formula; space group; case; functional; remark; result
HgCd3STe3; R3m; -; MACE-MPA-0 (machine-learned potential); without LO-TO splitting; highest zone-center phonon 242 cm⁻¹
Hf3SSe3Te2; Cm; -0.75% uniaxial strain along [010]; r2SCAN+rVV10; -; "longest distance from S to its first shell of neighbours 2.547 Å; mean transverse strain 0.144 %"
FePd2Ni; P2/m; at 12 GPa; LDA; -; "density of states within about 0.2 eV of the Fermi level 0.990 states/eV per atom; mean Fermi velocity 2.989 10⁵ m/s; spin polarisation near the Fermi level -67.36 %; largest spin moment on one atom 2.892 μB"
SrCaPt6Ga4; P6/mmm; -; HISS; -; volume 17.9 Å³ per atom
Zr2CdAl; P4/mmm; -; SOGGA; -; bulk modulus 104 GPa
Zr2Sn; P63/mmc; on the lattice of Ti2Sn; r2SCAN; -; "elastic constant C44 80.95 GPa; Poisson's ratio (Hill average) 0.310; longitudinal speed of sound in a polycrystal 6.325 km/s; transverse speed of sound in a polycrystal 3.321 km/s; elastic Debye temperature 420.8 K"
YV2Ru3; P4/mmm; at 9 GPa; PBEsol; -; density of states within about 0.2 eV of the Fermi level 0.896 states/eV per atom
Hg2Zn5Se7; I-4m2; -; SCAN+rVV10; -; electron effective mass 0.07 electron masses